Simulation summary

Compound & Symmetry & Case & Theory & Result \\
\hline
K$_2$CP$_2$ & I4/mmm & - & r2SCAN & average electron effective mass 0.91 m₀ \\
Al$_6$Fe$_5$Mn & P4/mmm & +1.12% shear strain between [110] and [001] & PBEsol+SOC & density of states N(E) averaged over approximately E$_F$ ± 0.4 eV 1.096 states/eV per atom; largest local magnetic moment (spin contribution) 2.157 μ_B; maximum absolute local orbital moment 0.045 μ_B \\